PBE0-D3(BJ)//ωB97X-D3(BJ) run on gas-phase conversion of the N,N'-dimethylacetamidinate complex Rh(Me-amd)(CO)2 to RhH(Me-amd)F(CO)2 by oxidative addition of HF, Me-amd: N,N'-dimethylacetamidinate (remark: the same calculation in ωB97M-V missed its lab check on activation energies) finished: activation enthalpy ΔH‡ at 298 K for the singlet pathway from isolated reactants = 161.2 kJ/mol